Calculated properties

## 2H-WSe2 (P63/mmc), interstitial N
r2SCAN+rVV10 with HSE06 band edges results
remark: a lower state may be missing
E_ZPL (electron capture, initial charge 0): 0.83 eV
structural relaxation energy after a defect of charge 0 captures an electron: 0.10 eV
mean phonon energy Eph for capture of an electron by the 0 charge state: 26 meV
lower bound on the HR factor for electron capture at charge 0: 3.7
classical ΔEb for nonradiative electron capture at charge 0: 1.40 eV
emission bandwidth at room temperature for electron capture by a center of charge 0: 0.17 eV

## rutile MgF2 (P42/mnm), interstitial As
HSE06 results
remark: a lower state may be missing; this method missed its lab check on levels
E_ZPL (electron capture, initial charge +2): 4.89 eV
structural relaxation energy after a defect of charge +2 captures an electron: 2.11 eV
mean phonon energy Eph for capture of an electron by the +2 charge state: 51 meV
lower bound on the HR factor for electron capture at charge +2: 41.2
classical ΔEb for nonradiative electron capture at charge +2: 0.91 eV
PL band maximum ħω_max for radiative capture of a CBM electron in charge state +2: 2.78 eV